Calculated properties

[r²SCAN+rVV10] unsupported 5-cation-layer ZrO2 (111) slab cleaved from the cubic Fm-3m phase, in-plane lattice relaxed, with areas as cut, bare, held to its symmetry (remark: not checked against measurements; keeps its phase only while its symmetry is held): vertical distance from cation layer 1 to cation layer 2, counted from the surface and averaged over the upper and lower faces = 2.972 angstrom, vertical distance from cation layer 2 to cation layer 3, counted from the surface and averaged over the upper and lower faces = 3.024 angstrom
[r²SCAN+rVV10] slab model of the orthorhombic Pca21 Hf0.5Zr0.5O2 (011) surface (free-standing, 8 cation layers), polar axis c, Hf and Zr in alternate planes, with 1 × (O replaced by N on the positive face and H⁺ added on the negative face) per 37 Å² cell (remark: not checked against measurements): cation interlayer distance d_1,2, counted from the positive polar face = 1.283 angstrom, cation interlayer distance d_2,3, counted from the positive polar face = 2.007 angstrom, cation interlayer distance d_3,4, counted from the positive polar face = 1.716 angstrom, cation interlayer distance d_4,5, counted from the positive polar face = 1.843 angstrom, cation interlayer distance d_5,6, counted from the positive polar face = 1.736 angstrom, cation interlayer distance d_6,7, counted from the positive polar face = 1.876 angstrom
[r²SCAN+rVV10] slab model of the orthorhombic Pca21 HfO2 (101) surface (free-standing, 6 cation layers), c-axis polarization, per 36 Å² cell: 1 extra OH⁻ on the positive side, 1 extra H⁺ on the negative side (remark: not checked against measurements): cation interlayer distance d_1,2, counted from the positive polar face = 1.633 angstrom, cation interlayer distance d_2,3, counted from the positive polar face = 1.850 angstrom, cation interlayer distance d_3,4, counted from the positive polar face = 1.796 angstrom, cation interlayer distance d_4,5, counted from the positive polar face = 1.910 angstrom, cation interlayer distance d_5,6, counted from the positive polar face = 1.608 angstrom